Computed values

- Pt3Ag5 [Cmmm]: DFT (PBEsol) cell volume per atom 16 Å³ per atom
- Pd5NiGe4 [Pm]: DFT (PBEsol) cell volume per atom 15 Å³ per atom
- V7Rh [Im-3m]: BEEF-vdW B_0 198 GPa
- Ca2Ir4ZnPb3 [P-4m2]: HSE06 hybrid DFT DOS within ~0.2 eV of E_F 0.384 states/eV per atom
- S [C2221]: HSE06+D3(BJ) calculated lowest direct bandgap 2.988 eV, hole effective mass m_h* harmonically averaged over directions 0.861 m_0
- monoclinic ScOF [P21/c], +2% biaxial strain in the (001) plane: HSE06 hybrid DFT calculated lowest direct bandgap 6.244 eV
- Ta2O5 [Cmmm], +1.8% shear strain between [001] and [100]: DSH calculated band-gap energy 4.7 eV; vs experimental value: unstrained Ta2O5 (phase not stated): band gap = 4.0 eV
- Pb3Si13 [R3m]: PET-OMat-S (machine-learned potential) cell volume per atom 24 Å³ per atom